formula  symmetry  case  functional  remark  result
IrKCs2O6  Fm-3m  -  GGA-PBEsol  -  lowest optical phonon at the zone centre (negative if imaginary) 61.90 cm⁻¹
Mo3Ta5  P4/mmm  -  GGA-PBEsol  -  lowest optical phonon at the zone centre (negative if imaginary) 38.14 cm⁻¹; resistivity from phonons at 300 K (in the basal plane) 7.941 μΩ cm; resistivity from phonons at 300 K (along c) 12.98 μΩ cm; electron-phonon coupling constant λ 0.566; electrons' mean free path at 300 K 8.750 nm
GaScN2  R3m  -  r2SCAN meta-GGA  -  lowest optical phonon at the zone centre (negative if imaginary) 77.29 cm⁻¹; mean electronic relative permittivity 6.071; long-wavelength refractive index (mean over directions) 2.464; birefringence (extraordinary less ordinary index) -0.072
RhTa  P4/mmm  using the VRh cell parameters  GGA-PBEsol  -  lowest optical phonon at the zone centre (negative if imaginary) 198.2 cm⁻¹
CrFeIr2  I-4m2  -  r2SCAN meta-GGA  -  lowest optical phonon at the zone centre (negative if imaginary) 122.8 cm⁻¹
InAg2Ni  I4/mmm  using the AuAg2In cell parameters  HSE06 hybrid DFT  doubtful  lowest optical phonon at the zone centre (negative if imaginary) -133.2 cm⁻¹
Sn2CaSrO6  Imm2  -  MACE-MPA-0 (machine-learned potential)  -  lowest optical phonon at the zone centre (negative if imaginary) -29.44 cm⁻¹
ZnCsAs  P63/mmc  -  GGA-PBEsol  -  lowest optical phonon at the zone centre (negative if imaginary) 41.35 cm⁻¹
BiAu4In4Sb3  P-43m  -  MACE-MPA-0 (machine-learned potential)  -  lowest optical phonon at the zone centre (negative if imaginary) 21.31 cm⁻¹
Co3Ni  Pm-3m  at 4.5 GPa  r2SCAN meta-GGA  -  lowest optical phonon at the zone centre (negative if imaginary) 193.2 cm⁻¹
ZnCuIrEu  R3m  -  HSE06 hybrid DFT  -  lowest optical phonon at the zone centre (negative if imaginary) 58.60 cm⁻¹
Hg3ZnS2Se2  Cmm2  -  Stillinger-Weber (force field)  -  lowest optical phonon at the zone centre (negative if imaginary) 68.60 cm⁻¹